Simulation summary

Crystal  Space group  Case  Method  Result
Ca2Sb2S5  P21/c  v_Ca center, 4e site at (0.33, 0.23, 0.17), most favorable growth conditions for the defect  r2SCAN+rVV10 with HSE06 band edges  formation energy at the VBM for charge state +2 0.96 eV; formation energy at the VBM for charge state -2 2.61 eV
Zn2As2O7  C2/c  v_Zn center, 8f site at (0.18, 0.31, 0.71), most favorable growth conditions for the defect  r2SCAN with HSE06 band edges  formation energy at the VBM for charge state +1 3.36 eV; formation energy at the VBM for charge state -1 5.46 eV; formation energy at the VBM for charge state -2 7.48 eV
C14H11LiO4  P-1  v_H center, Wyckoff position 2i (0.03, 0.44, 0.92), chemical potentials set by the decomposition products  r2SCAN+rVV10 with HSE06 band edges  formation energy at the VBM for charge state +1 2.27 eV; formation energy at the VBM for charge state 0 2.36 eV; formation energy at the VBM for charge state -1 6.59 eV
beta-Si3N4  P63/m  P_Si center, in the growth limit that most favours this defect  r2SCAN with HSE06 band edges  formation energy at the VBM for charge state +1 -1.55 eV; formation energy at the VBM for charge state 0 3.19 eV; formation energy at the VBM for charge state -1 6.54 eV; formation energy at the VBM for charge state -2 11.78 eV; formation energy at the VBM for charge state -3 16.61 eV